Computed values

r2SCAN gives ordered Fe-for-Ti substitution (1 per 8 Ti sites) in TiN (Fm-3m, no. 225) (neutral Ti7FeN8 cell of symmetry Fm-3m, in tension along [100], other stresses relaxed) a total magnetization per 16-atom cell under 12.5% tensile strain of 3.36 μB, a total magnetization per 16-atom cell under 15% tensile strain of 3.29 μB, a total magnetization per 16-atom cell under 17.5% tensile strain of 3.21 μB and a total magnetization per 16-atom cell under 20% tensile strain of 3.22 μB.
PBEsol predicts that Fe (Im-3m, no. 229) (sheared along [11-1] on (112), cell otherwise free to relax) has a total magnetic moment per 1-atom cell at 17.5% shear strain of 2.19 μB and a total magnetic moment per 1-atom cell at 21% shear strain of 2.19 μB.